DFT results

With PBEsol on HSE06 geometries, we obtain for an interstitial N atom in ordered Hf0.5Zr0.5O2 (Pc) (polar orthorhombic phase, Hf and Zr in alternate (001) planes, charge +2, spin 1/2, about C1 symmetry, nucleus: Zr with 6 O at 2.06 to 2.25 Å and 1 N at 2.16 Å, 2.16 Å from the atom with the most spin) (remark: the isotropic part lacks core polarization) an anisotropic component (A∥ − A_iso)/2 of the ⁹¹Zr hyperfine tensor of -0.67 MHz.
Calculations on an interstitial C atom in baddeleyite (zirconia) (charge +1, spin 1/2, about C1 symmetry, nucleus: Zr with 7 O at 2.04 to 2.26 Å, 3.02 Å from the atom with the most spin) with HSE06 (remark: this charge is never the stable one; the isotropic part lacks core polarization) yield an anisotropic component (A∥ − A_iso)/2 of the ⁹¹Zr hyperfine tensor of -2.50 MHz.